Calculated properties

formula	space group	case	functional	remark	¹¹⁵In isotropic hyperfine constant [MHz]	¹¹⁵In anisotropic HF coupling A_aniso (A∥ = A_iso + 2A_aniso) [MHz]
bixbyite In2O3	Ia-3	vacancy–hydrogen complex (V_In–H_i), charge -1, spin 1/2, on the In site with 6 O at a mean 2.19 Å, about C1 symmetry, nucleus: In with 6 O at 2.06 to 2.29 Å, 2.29 Å from the atom with the most spin	HSE06	this charge is never the stable one; the isotropic part lacks core polarization	-53.8	-2.07
InGaZnO4	P2/m	vacancy–vacancy complex (VZn–VZn), Ga and Zn ordered in rows, charge -1, spin 1/2, about C1 symmetry, nucleus: In with 5 O at 2.09 to 2.18 Å, 3.23 Å from the atom with the most spin	DD-PBE0 on HSE06 geometries	the isotropic part lacks core polarization	-6.05	0.75